Calculations on the reaction O-[C3H9Si]* + MoCl5 → O-MoCl4* + [C3H9Si]Cl at a full inhibitor layer of (dimethylamino)trimethylsilane (bound by SiMe3(NMe2) + H* → SiC3H9* + C2H7N; 3.9 per nm²), less one molecule per cell, on a-Ta2O5 with a surface OH coverage of 4.7 per nm² (10 Pa gas pressure, 1.27 nm² cell) with transition-state theory on rev-vdW-DF2//r²SCAN+rVV10 (remark: not checked against measurements; one patch of a glass that a learned potential made; the slab has a lower form; with estimated vibrations) yield a common logarithm of the net per-site reaction rate in s⁻¹ at 250 °C, competition from other reactions ignored of -20.7, a common logarithm of the net per-site reaction rate in s⁻¹ at 400 °C, competition from other reactions ignored of -16.1 and a common logarithm of the net per-site reaction rate in s⁻¹ at 550 °C, competition from other reactions ignored of -13.1. Calculations on a pair of neutral V and Lu atoms in vacuum (lowest state found, E(AB) − E(A) − E(B)) with scalar-relativistic ωB97M-V (remark: not checked against measurements) yield a pair interaction energy at an interatomic distance of 1.3 Å of 29.73 eV, a pair interaction energy at an interatomic distance of 1.4 Å of 18.16 eV, a pair interaction energy at an interatomic distance of 1.5 Å of 10.96 eV, a pair interaction energy at an interatomic distance of 1.6 Å of 6.604 eV, a pair interaction energy at an interatomic distance of 1.8 Å of 2.297 eV and a pair interaction energy at an interatomic distance of 2 Å of 0.622 eV.